Compound & Space group & System & Functional & Remark & Result \\
\hline
TlCu3Se2 & C2/m & - & HSE06 & - & calculated band gap 0.76 eV \\
Cu3TaSe2S2 & Cmm2 & (110) surface, atoms: as cut & r2SCAN+rVV10 & - & semilocal ionisation energy 4.47 eV; semilocal electron affinity 2.63 eV \\
CuPt$_{7}$Rh$_{16}$ & Cm & - & r2SCAN & - & volume 14.1 Å³/atom \\
GdAg3Br6 & C2 & (10-1) surface & the study of adsorption in HSE06+D4 (starting from r2SCAN+rVV10's structures) & - & adsorption energy of CO by HSE06+D4 -0.53 eV \\
Li$_{4}$Ge$_{2}$Si$_{3}$O$_{12}$ & R-3c & - & r2SCAN & - & magnetic moment 0.00 μB/atom \\
RhNbSi & Pnma & - & r2SCAN & - & bulk modulus 239 GPa \\
Sc2TiPt3 & Immm & - & the RPA on formation and cohesion (on r2SCAN's orbitals) & from hcp Ti & formation energy by the RPA -1.15 eV per atom \\
Mn$_{2}$CuO$_{6}$ & P-31m & - & r2SCAN+U & - & bulk modulus 165 GPa \\
Bi$_{8}$Ca$_{8}$NaK$_{7}$Cl$_{48}$ & P-3 & - & HSEsol & - & density 2.92 g/cm³; energy above competing phases 2 meV/atom \\
Cu$_{3}$SiSe$_{4}$ & I-42m & (101)-oriented surface & r2SCAN & - & surface energy 0.46 J/m2 \\
ZnLa$_{2}$O$_{4}$ & Pnma & (101)-oriented surface & r2SCAN & - & surface energy 0.70 J/m2 \\
La3Ga & Pm-3m & - & r2SCAN & the magnetic order is undecided & magnetic moment 0.11 μB/atom \\